Simulation summary

formula, space group, functional, result, experiment
Ca6CrSO7, F-43m, r2SCAN, crystallographic density D_x 3.192 g/cm3; average nearest-neighbor distance ⟨d_NN⟩ 2.183 angstrom; a 9.685 angstrom; mean Cr-site bond distance (CN = 6) 2.009 angstrom, -
WAs2, Cmc21, r2SCAN, crystallographic density D_x 10.78 g/cm3; average nearest-neighbor distance ⟨d_NN⟩ 2.464 angstrom; a 3.301 angstrom; b 11.73 angstrom; c 5.307 angstrom; shortest distance between tungsten and a neighbouring atom 2.591 angstrom, -
BaMoPO6, P-31c, r2SCAN, crystallographic density D_x 4.862 g/cm3; average nearest-neighbor distance ⟨d_NN⟩ 1.855 angstrom; a 5.011 angstrom; c 11.32 angstrom; mean P-site bond distance (CN = 6) 1.719 angstrom, -
VOCl2, C2/m, r2SCAN+rVV10, crystallographic density D_x 3.155 g/cm3; average nearest-neighbor distance ⟨d_NN⟩ 2.088 angstrom; a 12.22 angstrom; b 3.580 angstrom; c 3.457 angstrom; β (conventional cell) 106.4 °, "VOCl2 (Immm): density 2.88 g/cm³ (293 K, pycnometry)"
HfGe2, P6/mmm, r2SCAN, crystallographic density D_x 9.672 g/cm3; average nearest-neighbor distance ⟨d_NN⟩ 2.675 angstrom; a 4.326 angstrom; c 3.430 angstrom; shortest distance between hafnium and a neighbouring atom 3.030 angstrom, -
Zn2Al2S2Se3, P-3m1, r2SCAN+D3(BJ), crystallographic density D_x 4.281 g/cm3; average nearest-neighbor distance ⟨d_NN⟩ 2.352 angstrom; a 3.751 angstrom; c 15.46 angstrom; mean Zn-site bond distance (CN = 6) 2.580 angstrom, -
Li2TeCl6, P-31c, r2SCAN+D3(BJ), crystallographic density D_x 2.872 g/cm3; average nearest-neighbor distance ⟨d_NN⟩ 2.547 angstrom; a 6.361 angstrom, -
ordered Hg0.4Cd0.6O, R3m, r2SCAN, crystallographic density D_x 7.956 g/cm3; average nearest-neighbor distance ⟨d_NN⟩ 2.213 angstrom; a 3.635 angstrom; c 44.79 angstrom; mean O-site bond distance (CN = 4) 2.231 angstrom, -